Computed values

Q: What does HSE give for InMg5 [P4/mmm]?
A: The electronic DOS in a window of about ±0.2 eV centered on the Fermi energy is 0.344 states/eV per atom, the GH is 17.83 GPa, the VRH-averaged elastic modulus E is 46.22 GPa, the C11 is 68.21 GPa, the C12 is 10.10 GPa and the C13 is 31.28 GPa.

Q: What does TPSS give for AgAu [No. 187]?
A: The electronic DOS in a window of about ±0.2 eV centered on the Fermi energy is 0.296 states/eV per atom and the ⟨vF⟩ is 12.51 10⁵ m/s.

Task: estimate the r2SCAN+D3(BJ)-ATM result for Y2C electride [No. 166] (+1.6% biaxial strain in (0001), no Poisson relaxation).
Answer: electronic DOS in a window of about ±0.2 eV centered on the Fermi energy 0.783 states/eV per atom, ⟨vF⟩ 2.141 10⁵ m/s, ΔE vs. the undeformed cell 7.300 meV/atom and average in-plane normal stress (+ tensile, − compressive) 3.101 GPa

Q: What does HSE give for CoTeI [No. 59] ([100] axis strained uniaxially by +2.4%)?
A: The electronic DOS in a window of about ±0.2 eV centered on the Fermi energy is 0.196 states/eV per atom.

Q: What does LDA give for ZnAg5 [No. 187]?
A: The electronic DOS in a window of about ±0.2 eV centered on the Fermi energy is 0.297 states/eV per atom.

Task: estimate the r2SCAN-L result for Al2InCo3 [No. 123].
Answer: electronic DOS in a window of about ±0.2 eV centered on the Fermi energy 0.489 states/eV per atom

Q: What does optB86b-vdW give for Al3AgTi [No. 156] (lattice fixed to that of TiCuAl3)?
A: The electronic DOS in a window of about ±0.2 eV centered on the Fermi energy is 0.587 states/eV per atom.

Task: estimate the HSE result for Ga3GeSe2 [No. 71].
Answer: electronic DOS in a window of about ±0.2 eV centered on the Fermi energy 0.193 states/eV per atom, GH 39.47 GPa, VRH-averaged elastic modulus E 98.02 GPa, Poisson's ratio (Voigt–Reuss–Hill average) 0.242, longitudinal wave speed cL in a polycrystal 4.360 km s⁻¹ and isotropic aggregate VS 2.545 km s⁻¹

Q: What does GGA-PBEsol give for CuW3 [No. 223]?
A: The electronic DOS in a window of about ±0.2 eV centered on the Fermi energy is 0.755 states/eV per atom.

Task: estimate the HSEsol result for GaCuSrBa [No. 160].
Answer: electronic DOS in a window of about ±0.2 eV centered on the Fermi energy 0.639 states/eV per atom and ⟨vF⟩ 2.968 10⁵ m/s

Q: What does rev-vdW-DF2 give for W2P3 [No. 187]?
A: The electronic DOS in a window of about ±0.2 eV centered on the Fermi energy is 0.248 states/eV per atom.

Task: estimate the BLYP result for In2Cu2Co [No. 156] (under 8 GPa pressure).
Answer: electronic DOS in a window of about ±0.2 eV centered on the Fermi energy 0.732 states/eV per atom and spin polarisation in the vicinity of the Fermi level -12.48 %

Task: estimate the HSE result for L12 TiPd3 [Pm-3m] (+1% biaxial strain in the (001) plane).
Answer: electronic DOS in a window of about ±0.2 eV centered on the Fermi energy 0.306 states/eV per atom, ⟨vF⟩ 3.128 10⁵ m/s, ΔE vs. the undeformed cell 2.427 meV/atom and average in-plane normal stress (+ tensile, − compressive) 2.627 GPa

Task: estimate the LDA result for Mo2Nb [No. 65] (lattice fixed to that of WMo2).
Answer: electronic DOS in a window of about ±0.2 eV centered on the Fermi energy 0.524 states/eV per atom

Task: estimate the r²SCAN result for InNiAu2 [No. 139] (lattice fixed to that of Au2AgIn).
Answer: electronic DOS in a window of about ±0.2 eV centered on the Fermi energy 0.546 states/eV per atom, ⟨vF⟩ 7.283 10⁵ m/s and largest atomic spin magnetic moment 0.000 μ_B

Task: estimate the HISS result for Rh2NiTi3 [No. 123] (lattice fixed to that of Ti3IrRh2).
Answer: electronic DOS in a window of about ±0.2 eV centered on the Fermi energy 0.702 states/eV per atom

Task: estimate the GGA-PBEsol result for RuLaGe3 [No. 107].
Answer: electronic DOS in a window of about ±0.2 eV centered on the Fermi energy 0.386 states/eV per atom, isotropically averaged Drude plasma energy 3.949 eV, in-plane Drude plasma frequency 3.477 eV, free-carrier plasma energy in the c direction 4.753 eV, product of resistivity and electron mean free path, averaged over directions 18.01 10⁻¹⁶ Ω m² and product of resistivity and electron mean free path in the ab plane 23.09 10⁻¹⁶ Ω m²

Q: What does OFR2 give for ZrTi2N [Cmmm] (on the lattice of ZrTi2O)?
A: The electronic DOS in a window of about ±0.2 eV centered on the Fermi energy is 0.462 states/eV per atom and the ⟨vF⟩ is 3.609 10⁵ m/s.

Task: estimate the HLE17 result for PdPtFe2 [No. 123] (under biaxial strain of +1.6% in the (001) plane).
Answer: electronic DOS in a window of about ±0.2 eV centered on the Fermi energy 0.834 states/eV per atom, ⟨vF⟩ 3.681 10⁵ m/s, spin polarisation in the vicinity of the Fermi level -75.77 % and largest atomic spin magnetic moment 3.173 μ_B

Q: What does HSE give for Y2PdAg [P4/mmm] (+2% biaxial strain in the (110) plane, other dimensions held)?
A: The electronic DOS in a window of about ±0.2 eV centered on the Fermi energy is 0.581 states/eV per atom and the average in-plane normal stress (+ tensile, − compressive) is 3.177 GPa.

Task: estimate the WC result for Ca2Mg3Au [R-3m] (remark: doubtful).
Answer: electronic DOS in a window of about ±0.2 eV centered on the Fermi energy 0.681 states/eV per atom

Task: estimate the GGA-PBEsol result for Ni5Mn [No. 123] (remark: not the ground state).
Answer: electronic DOS in a window of about ±0.2 eV centered on the Fermi energy 1.708 states/eV per atom, spin polarisation in the vicinity of the Fermi level -36.01 %, GH 115.0 GPa, VRH-averaged elastic modulus E 289.9 GPa, C11 383.9 GPa and C12 56.14 GPa

Q: What does optPBE-vdW give for Co2FeLa [No. 166]?
A: The electronic DOS in a window of about ±0.2 eV centered on the Fermi energy is 1.194 states/eV per atom, the ⟨vF⟩ is 2.220 10⁵ m/s, the spin polarisation in the vicinity of the Fermi level is -26.41 % and the largest atomic spin magnetic moment is 1.991 μ_B.

Q: What does r²SCAN give for CaNiS2 [Cmcm]?
A: The electronic DOS in a window of about ±0.2 eV centered on the Fermi energy is 0.438 states/eV per atom.